First-principles data

beta-Si3N4 (space group P63/m), pair made of O substituting for N and a missing N atom, charge -1, spin 1/2, on the N site with 3 Si at a mean 1.73 Å and the N site with 3 Si at a mean 1.74 Å, about Cs symmetry, nucleus: Si with 2 N at 1.90 to 1.91 Å and 2 Si at 2.33 Å, with the most spin; HSE06; spin-up minus spin-down electron count in the atom's Voronoi cell: 0.605 electrons; site-projected net spin of s character (PAW sphere): 0.031 electrons; N_p↑ − N_p↓ in the atom's PAW sphere: 0.208 electrons; d-projected spin magnetization within the atom's PAW sphere: 0.006 electrons
diamond cubic Si, Cu on a lattice site, charge -2, spin 1/2, about Cs symmetry, nucleus: Si with 4 Si at 2.36 Å, 7.54 Å from the atom with the most spin, mean of 2 alike; DD-PBE0 on HSE06 geometries; spin-up minus spin-down electron count in the atom's Voronoi cell: 0.020 electrons
zincite (ZnO), Ag substituting for Zn, charge 0, spin 1/2, about C3v symmetry, nucleus: Ag with 4 O at 2.08 to 2.21 Å, part of the defect and with the most spin; r2SCAN on HSE06 geometries; spin-up minus spin-down electron count in the atom's Voronoi cell: 0.381 electrons
m-HfO2, pair made of interstitial F and interstitial H, charge +1, spin 1/2, about C1 symmetry, nucleus: Hf with 7 O at 2.05 to 2.32 Å and 1 F at 2.22 Å, 2.21 Å from the atom with the most spin; r2SCAN on HSE06 geometries; spin-up minus spin-down electron count in the atom's Voronoi cell: -0.003 electrons
quartz (SiO2) (space group P3221), interstitial C, charge +1, spin 1/2, about C1 symmetry, nucleus: Si with 3 O at 1.58 to 1.59 Å and 1 C at 2.00 Å, 2.64 Å from the atom with the most spin; PBEsol on HSE06 geometries (remark: a lower, rearranged state exists); spin-up minus spin-down electron count in the atom's Voronoi cell: 0.093 electrons
zinc-blende SiGe, pair made of P substituting for Si and interstitial H, an ordered alloy, charge +1, spin 1/2, about C3v symmetry, nucleus: Ge with 1 H at 1.85 Å and 3 Si at 2.36 Å, with the most spin; HSE06 (remark: this charge is never the stable one); spin-up minus spin-down electron count in the atom's Voronoi cell: 0.311 electrons; site-projected net spin of s character (PAW sphere): 0.017 electrons; N_p↑ − N_p↓ in the atom's PAW sphere: 0.221 electrons
3C-SiC, pair made of O substituting for C and a missing C atom, 3C polytype, charge +1, spin 1/2, about Cs symmetry, nucleus: Si with 4 C at 1.88 to 1.91 Å, 3.06 Å from the atom with the most spin, mean of 2 alike; DD-PBE0 on HSE06 geometries; spin-up minus spin-down electron count in the atom's Voronoi cell: 0.008 electrons